Simulation summary

According to r²SCAN, cubic HfV2O7 in Pa-3 has a density of states effective mass for electrons of 2.1 m_0, a CB effective density of states at 300 K of 7.7e+19 per cm³, an E_CB2 − E_CB1 of 0.00 eV, a hole effective mass m_h* of 6.6 m_0, a hole density-of-states effective mass of 14 m_0 and a hole effective density of states (Nv) at 300 K of 1.3e+21 per cm³.

At the r2SCAN+rVV10 level, C16H18O2 in C2/c shows a m* of holes at 29° from the c-axis of 8.8 m_0, a m_h* along b of 9.0 m_0 and a m*_h (16° off [101]) of 34 m_0.

According to r²SCAN, olivine-type Ca2GeO4 has a modulus of rigidity of 47.9 GPa, an elastic modulus of 123 GPa, a Poisson's ratio (μ) of 0.28, a crystallographic density D_x of 3.56 g cm⁻³, a bulk modulus (K) of 91.6 GPa and a universal anisotropy of 0.19. In the lab, Ca2GeO4 (Pnma) shows a density of 3.53 g/cm³ (γ, olivine type).

According to r²SCAN, ErCu4Au in F-43m has an electronic density of states at the Fermi level N(E_F) of 0.54 per eV per atom.